Computed values

[r2SCAN] (321)-oriented cubic Ta₃Co surface (Pm3̄n): work function = 3.9 eV
[HSE06] Cd2SiS4 (I-4): theoretical band gap = 3.2 eV
[r2SCAN] Fe2O3 (Ia-3): formation energy = -1.6 eV per atom; vs lab value: Fe2O3 (R-3c): formation enthalpy -825 kJ/mol (dehydrated at 400 C)
[the study of a defect (r2SCAN, against HSE06's band edges)] 4H-SiC (P63mc), Nb on Si's site: defect's formation energy in mid-gap, under the growth that favours it = 3.49 eV, defect's formation energy in mid-gap on its cheapest site, under the growth that favours it = 3.49 eV
[r2SCAN] tetragonal La₅RuTe₄ (I4/m): shear modulus = 27 GPa, Young's modulus = 68 GPa
[HSE06] Ag2IF·H2O (P21): theoretical band gap = 2.3 eV
[r2SCAN+U] monoclinic Cu₁₆ScIn₇O₃₂ (C2): volume = 10 Å³ per atom
[r2SCAN] GeNb2O6 (C2/c): magnetic moment = 0.0 μB per atom
[r2SCAN] (111)-oriented tetragonal Nb₅Ge₃ surface: work function = 4.2 eV
[r2SCAN] Lu2Se3 (Fddd): volume = 27 Å³ per atom
[r2SCAN with independent particles and HSE06's gap, where absorption reaches 1 per μm] orthorhombic PrOS (Cmce), gap: HSE06, wavelength: 589, thickness: 500 (remark: by direct transitions alone, 0.73 eV above the indirect gap): photon energy at which absorption reaches 1 per μm = 3.14 eV
[r2SCAN] rhombohedral LaCrO₃ (R3̄c): density = 6.78 g/cm³, energy above competing phases = -126 meV/atom, cohesive energy = 6.37 eV/atom; vs lab value: LaCrO3 (perovskite, Pnma): density 6.74 g/cm³
[HSE06] monoclinic DyTiO₃Cl (C2/m) (remark: 4f levels left out): theoretical band gap = 4.9 eV
[PBEsol] Al5Ge (Cmmm), (110) surface: surface energy = 0.9 J/m²
[r2SCAN] tetragonal Ti₈ON₄ (P4̄m2): magnetic moment = 0.0 μB per atom
[r2SCAN] rhombohedral Na₆Pb₃P₄S₁₆ (R3m): magnetic moment = 0.0 μB per atom
[r2SCAN+rVV10] monoclinic CdPbSbAs (Cc): formation energy = 0.0 eV per atom
[PBEsol] trigonal Cr₅Si (P3̄m1): shear modulus = 120 GPa, Young's modulus = 314 GPa
[r2SCAN] tetragonal FePt₈ (I4/mmm): bulk modulus = 261 GPa
[r2SCAN] MgGa2SiN4 (I-42m): theoretical least direct gap = 3.53 eV
[HSE06 with spin-orbit coupling] Bi2ZnO5 (Pbca): excess of the least direct gap over the band gap by HSE06 with spin-orbit coupling = 0.00 eV, narrowing of HSE06's band gap by spin-orbit coupling = -0.01 eV
[r2SCAN+rVV10] triclinic Tl₂SiS₃ (P1̄): shear modulus = 9 GPa, Young's modulus = 25 GPa
[HSE06] Ca(SeCN)2 (C2/c): formation energy = -0.3 eV per atom
[HSE06+D3] trigonal InSiTe₃ (P3̄1m): formation energy = -0.3 eV per atom